Simulation summary

Task: estimate the HSE result for RhSbTe4 (P2/m).
Answer: calculated band gap energy E$_{g}$ of the free-standing monolayer 0.19 eV